Calculated properties

HSE06-D3(BJ)//r²SCAN+rVV10 gives the etch step (*O)SiF(CH3)2 + H2O(g) → *OH + SiF(CH3)2(OH)(g) (H2O breaking the last Si-O back bond) on α-cristobalite SiO₂(101) slab terminated by 4.9 single Si–OH groups per nm² of surface (in-plane cell area of 1.63 nm²) an E_LUMO − E_vac of the slab (after the step, any gaseous product desorbed) of -1.45 eV.

r²SCAN+rVV10 predicts that a neutral N atom on Si's site in biaxially strained H-passivated Si(001)-2×1 (ε = −3.0%) (simulation cell of area 2.22 nm²) (remark: includes a rearrangement of the surface; its k-points omit Γ, so the gap may be too wide) has a lowest unoccupied level of the slab (with N in the fourth atomic layer (under a dimer row), relative to vacuum) of -3.80 eV, a highest occupied level of the slab (with N in the sixth atomic layer, relative to vacuum) of -4.71 eV, a lowest unoccupied level of the slab (with N in the sixth atomic layer, relative to vacuum) of -3.94 eV and a highest occupied level of the slab (with N in the ninth atomic layer, relative to vacuum) of -4.73 eV.